With r²SCAN+rVV10, we obtain for CsCl-type CsBr (space group Pm-3m) a net spin moment of 0.00 Bohr magnetons per atom.
With r²SCAN, we obtain for TiNiAl<sub>5</sub> (space group P4/mmm, tetragonal) a formation energy from the elements of -0.45 eV per atom.
With r²SCAN (on a learned potential's structures, which DFT didn't relax again where its forces were small, with any size correction from that potential's own relaxations), we obtain for kotoite-type Cd<sub>3</sub>(BO<sub>3</sub>)<sub>2</sub> a Cu interstitial migration energy E<sub>m</sub> of 0.60 eV.
Calculations on the (100) surface of MgGa (space group I41/a) with r²SCAN yield a work function Φ of 3.71 eV.
With GGA-PBE, we obtain for BaAu2 (space group P6/mmm) a density of 10.10 g/cm3, an energy above the lowest-energy combination of other phases of -130 meV atom⁻¹, an atomisation energy per atom of 3.42 eV per atom and an electronic density of states at the Fermi level N(E<sub>F</sub>) of 0.32 per eV per atom.
With diode avalanche simulation with ionisation coefficients from HSE06-matched PBE bands and PBE phonons, we obtain for 1.5 µm of AlGa3As3P, doped to 1e15 cm⁻³ a V<sub>BD</sub> of 59.5 V.
Calculations on CsCaPO<sub>4</sub> (space group I-4, tetragonal) with r²SCAN+rVV10 yield a calculated E<sub>g</sub>^dir of 4.53 eV.
Calculations on Sr<sub>3</sub>NiCu<sub>2</sub> (space group C2/m, monoclinic) with r²SCAN yield a density of 4.08 g/cm3, an energy above the lowest-energy combination of other phases of 11 meV atom⁻¹, an atomisation energy per atom of 3.02 eV per atom and an electronic density of states at the Fermi level N(E<sub>F</sub>) of 0.65 per eV per atom.
Calculations on BaCu<sub>3</sub>Se<sub>3</sub> (space group Cmcm, orthorhombic) with r²SCAN yield a density of 6.08 g/cm3, an energy above the lowest-energy combination of other phases of 39 meV atom⁻¹, an atomisation energy per atom of 3.83 eV per atom and an electronic density of states at the Fermi level N(E<sub>F</sub>) of 0.47 per eV per atom.
With r²SCAN+rVV10, we obtain for RbCl (space group Pm-3m) a formation energy from the elements of -2.28 eV per atom. In the lab, RbCl (Fm-3m) shows a formation enthalpy of -435.4 kJ/mol (298 K).
Calculations on La2Ti2Ge2H3 (space group I4/mmm) with r²SCAN+rVV10 yield a largest site-resolved magnetic moment of 0.50 μ_B, a volume magnetization μ<sub>0M</sub> of 0.00 T, a magnitude of the spin polarisation of the Fermi-level density of states of 0.0 % and an E(lowest non-FM order) − E(FM) of -2 meV per magnetic atom.
Calculations on strained Ga<sub>3</sub>InAs<sub>4</sub> with ε = +2% with HSE with spin-orbit coupling, exact exchange interpolated by composition yield an energy offset of the lowest satellite valley (X or L) of 0.602 eV.
With r²SCAN, we obtain for configuration 485142 of the (+1 C, +2 F) defect in m-HfO<sub>2</sub> an energy relative to the starting structure of -3.17 eV.
With r²SCAN+D4, we obtain for Hf2N2ICl (space group Pmmn) a formation energy from the elements of -1.92 eV per atom.
Calculations on Sc<sub>2</sub>CSe (space group P6<sub>3</sub>/mmc, hexagonal) with r²SCAN yield a formation energy from the elements of -1.39 eV per atom.
Calculations on ErOsSi (space group P4/nmm, tetragonal) with r²SCAN yield an atomic volume of 18.9 Å³/atom.
Calculations on the (111) surface of Au<sub>2</sub>ZrGa (space group Fm-3m, cubic) with r²SCAN yield a work function Φ of 4.87 eV.
Calculations on TlTaS<sub>3</sub> (space group Pnma, orthorhombic) with r²SCAN+rVV10 yield a density of 6.96 g/cm3, an energy above the lowest-energy combination of other phases of -36 meV atom⁻¹ and an atomisation energy per atom of 4.94 eV per atom.
Calculations on MgPt<sub>2</sub>TiO<sub>4</sub> (space group C2/m, monoclinic) with r²SCAN yield an atomic volume of 11.5 Å³/atom.
With HSE, we obtain for MgAu<sub>2</sub>S<sub>2</sub> (space group P4<sub>1</sub>2<sub>1</sub>2, tetragonal) a calculated band gap of 2.74 eV.
With r²SCAN+U, we obtain for Bi<sub>2</sub>MoO<sub>6</sub> (space group I-42m, tetragonal) a formation energy from the elements of -1.60 eV per atom.
Calculations on InSnF3 (space group P212121) with r²SCAN yield a net spin moment of 0.00 Bohr magnetons per atom.
With VASP (PBEsol), we obtain for MoS<sub>2</sub>-based alloy (WS<sub>2</sub> fraction: 20%, dopant: Nb, doping level: 10^20.26/cm³, growth temp.: 1100 °C, anion share: 0.9) a log10 hole carrier concentration (cm-3) of 20.26, an acceptor level measured from the valence-band edge of 0.100 eV, a log10 concentration at the solubility limit (at./cm³) of 21.00 and a thermodynamic supersaturation of -0.540 eV.
Calculations on AcMg<sub>3</sub> (space group Fm-3m, cubic) with GGA-PBE yield a density of 4.33 g/cm3, an atomisation energy per atom of 2.10 eV per atom and an electronic density of states at the Fermi level N(E<sub>F</sub>) of 0.58 per eV per atom.